Computed values

Formula  Symmetry  Functional  Result
Na6Hf2O7  No. 2  DFT-r2SCAN  effective mass m_n* for electrons 13° away from the c axis 0.51 mₑ; effective electron mass along a direction 12° from [010] 0.66 mₑ; m_n* at 7° to the bc-plane normal 0.75 mₑ
RbSb(PO4)2  No. 147  DFT-r2SCAN  effective mass of electrons in the (001) plane 0.95 mₑ; electron mass parallel to the c-axis 1.7 mₑ